DFT results

We ran DFT-r2SCAN on the (010) surface of Zr8CN2 (C2/m) (11.5 Å film) and found that its density of electronic states g(E) within roughly 0.2 eV on either side of the Fermi level is 0.776 states/eV per atom.
We ran r2SCAN+SOC on a (11-20)-oriented surface of hexagonal Nb₄GeC₂Sb (No. 187) (6.5 Å thick film) (remark: doubtful) and found that its density of electronic states g(E) within roughly 0.2 eV on either side of the Fermi level is 0.518 states/eV per atom.
When a (110)-oriented surface of tetragonal Co₄Pt₅Ni (No. 123) (5.7 Å thick film) is calculated with DFT-r2SCAN, the density of electronic states g(E) within roughly 0.2 eV on either side of the Fermi level is 0.872 states/eV per atom, the spin polarization near E_F is -65.94 % and the largest local magnetic moment (spin contribution) is 2.287 μB.
We ran DFT-r2SCAN on the (001) surface of Ni3P (Cmcm) (9.9 Å film) and found that its density of electronic states g(E) within roughly 0.2 eV on either side of the Fermi level is 0.584 states/eV per atom.
When a (110)-oriented surface of tetragonal Pd₄NiAl₅ (No. 123) (8.5 Å thick film) is calculated with DFT-PBEsol, the density of electronic states g(E) within roughly 0.2 eV on either side of the Fermi level is 0.427 states/eV per atom.
When a (100)-oriented surface of tetragonal Ni₇GaP₂ (No. 139) (5.4 Å thick film) is calculated with optPBE-vdW, the density of electronic states g(E) within roughly 0.2 eV on either side of the Fermi level is 0.605 states/eV per atom.
We ran DFT-HSE06 on a (110) slab of Ti₅In₄ (about 7 Å thick, with lead in place of the outermost indium) and found that its density of electronic states g(E) within roughly 0.2 eV on either side of the Fermi level is 0.455 states/eV per atom.
We ran DFT-r2SCAN on the (001) surface of NbNiSi (Pnma) (10.5 Å film) and found that its density of electronic states g(E) within roughly 0.2 eV on either side of the Fermi level is 0.758 states/eV per atom.
When a (001)-oriented surface of monoclinic Co₅Pt₂ (No. 12) (17.1 Å thick film) is calculated with DFT-r2SCAN, the density of electronic states g(E) within roughly 0.2 eV on either side of the Fermi level is 0.795 states/eV per atom, the spin polarization near E_F is -70.09 % and the largest local magnetic moment (spin contribution) is 2.188 μB.
When the (110) surface of Mn2Au3Al (P4mm) (9.5 Å film) is calculated with DFT-HSE06, the density of electronic states g(E) within roughly 0.2 eV on either side of the Fermi level is 0.289 states/eV per atom, the spin polarization near E_F is -6.71 % and the largest local magnetic moment (spin contribution) is 4.529 μB.
We ran DFT-PBEsol on a (100)-oriented surface of monoclinic Au₂CuSn₃ (No. 12) (19.5 Å thick film) and found that its density of electronic states g(E) within roughly 0.2 eV on either side of the Fermi level is 0.383 states/eV per atom.
When the (11-20) surface of KPtF6 (R-3m) (7.6 Å film) is calculated with DFT-PBEsol, the density of electronic states g(E) within roughly 0.2 eV on either side of the Fermi level is 1.644 states/eV per atom.
We ran DFT-PBEsol on a (110)-oriented surface of tetragonal AgCu₃ (No. 123) (5.7 Å thick film) and found that its density of electronic states g(E) within roughly 0.2 eV on either side of the Fermi level is 0.361 states/eV per atom.
When a (010)-oriented surface of orthorhombic Mg₂LaPt (No. 63) (15.5 Å thick film) is calculated with r2SCAN+SOC, the density of electronic states g(E) within roughly 0.2 eV on either side of the Fermi level is 0.579 states/eV per atom.
We ran r2SCAN+rVV10 on the (101) surface of Mg5Ag4Zn (P4/mmm) (9.8 Å film) and found that its density of electronic states g(E) within roughly 0.2 eV on either side of the Fermi level is 0.380 states/eV per atom.
When a (11-20)-oriented surface of trigonal BaSbAs (No. 156) (12.0 Å thick film) is calculated with MVS, the density of electronic states g(E) within roughly 0.2 eV on either side of the Fermi level is 0.287 states/eV per atom.
When a (110)-oriented surface of tetragonal Zn₃Al (No. 123) (5.9 Å thick film) is calculated with DFT (LDA) (remark: doubtful), the density of electronic states g(E) within roughly 0.2 eV on either side of the Fermi level is 0.469 states/eV per atom.
When a (001) film of Au3Ga2Al (about 10 Å thick ({001} on the underlying tetragonal axes), with Ag for the outermost Au) is calculated with DFT-r2SCAN, the density of electronic states g(E) within roughly 0.2 eV on either side of the Fermi level is 0.206 states/eV per atom.
We ran optPBE-vdW on a (100)-oriented surface of tetragonal PdAuAgIn (No. 119) (4.2 Å thick film) and found that its density of electronic states g(E) within roughly 0.2 eV on either side of the Fermi level is 0.370 states/eV per atom.
We ran optB88-vdW on trigonal AuPd₂InSn₂ (No. 164) and found that its density of electronic states g(E) within roughly 0.2 eV on either side of the Fermi level is 0.397 states/eV per atom.
When tetragonal Pd₄Au₃Sn (No. 139) is calculated with DFT-PBEsol, the density of electronic states g(E) within roughly 0.2 eV on either side of the Fermi level is 0.374 states/eV per atom, the Hill shear modulus is 43.85 GPa, the VRH-averaged elastic modulus E is 121.6 GPa, the c11 is 233.4 GPa, the c12 is 130.3 GPa and the c13 is 170.8 GPa.
We ran DFT (LDA) on the (110) surface of RuPtZnAl (F-43m) (17.0 Å film) (remark: doubtful) and found that its density of electronic states g(E) within roughly 0.2 eV on either side of the Fermi level is 0.521 states/eV per atom.
When a (111)-oriented surface of cubic YbPb₃ (No. 221) (5.6 Å thick film) is calculated with HISS+SOC (remark: doubtful), the density of electronic states g(E) within roughly 0.2 eV on either side of the Fermi level is 0.479 states/eV per atom.
When a (100)-oriented surface of monoclinic CoCuAl (No. 11) (3.8 Å thick film) is calculated with DFT-HSE06, the density of electronic states g(E) within roughly 0.2 eV on either side of the Fermi level is 0.393 states/eV per atom, the spin polarization near E_F is 4.80 % and the largest local magnetic moment (spin contribution) is 1.898 μB.